Simulation summary

Cu_4/Si(100)-(2×1) with each dimer capped by one NH$_2$ and one H, all NH$_2$ groups lying along one side of the row / r2SCAN+rVV10 (remark: this method missed its lab check; reactions weren't searched for, so a lower one may exist) / energy of a form that breaks surface bonds, relative to the lowest intact form -1.26 eV
Mo5 supported on trimethylsilylated α-cristobalite SiO$_2$(101) with OSiMe3 and OH surface densities of 2.4 and 2.4 nm⁻², respectively / r2SCAN+rVV10 (remark: this method missed its lab check; reactions weren't searched for, so a lower one may exist) / energy of a form that breaks surface bonds, relative to the lowest intact form -1.70 eV
6-atom palladium nucleus on the clean GaAs(110) surface / r2SCAN+rVV10 (remark: this method missed its lab check; reactions weren't searched for, so a lower one may exist) / energy of a form that breaks surface bonds, relative to the lowest intact form -0.68 eV
a 3-atom Nb cluster on hydroxylated monoclinic HfO2(-111), with 2.3 terminal OH and 2.3 bridging OH per nm² / r2SCAN+rVV10 (remark: this method missed its lab check; reactions weren't searched for, so a lower one may exist) / energy of a form that breaks surface bonds, relative to the lowest intact form -1.64 eV
a 4-atom Rh cluster on TiN(111), with a full layer of NH in the places of the next N / r2SCAN+rVV10 (remark: an idealized termination; this method missed its lab check; reactions weren't searched for, so a lower one may exist) / energy of a form that breaks surface bonds, relative to the lowest intact form -2.73 eV
6-atom magnesium nucleus on the clean RuO$_2$(110) surface / GGA-PBEsol (remark: the slab's magnetism may be an artefact; the same calculation in r2SCAN+rVV10 missed its lab check; reactions weren't searched for, so a lower one may exist) / energy of a form that breaks surface bonds, relative to the lowest intact form -3.36 eV
a 5-atom Ti cluster on bare rutile TiO2(110) / r2SCAN+rVV10 (remark: depends on the slab's thickness; this method missed its lab check; reactions weren't searched for, so a lower one may exist) / energy of a form that breaks surface bonds, relative to the lowest intact form -1.68 eV
Nb6 on θ-TaN(0001) terminated by a full NH layer in place of the next N / GGA-PBEsol (remark: an idealized termination; the same calculation in r2SCAN+rVV10 missed its lab check; reactions weren't searched for, so a lower one may exist) / energy of a form that breaks surface bonds, relative to the lowest intact form -11.38 eV
6-atom Nb cluster on Ru(0001) covered by a full monolayer of H in fcc hollow sites / r2SCAN+rVV10 (remark: this method missed its lab check; reactions weren't searched for, so a lower one may exist) / energy of a form that breaks surface bonds, relative to the lowest intact form -6.72 eV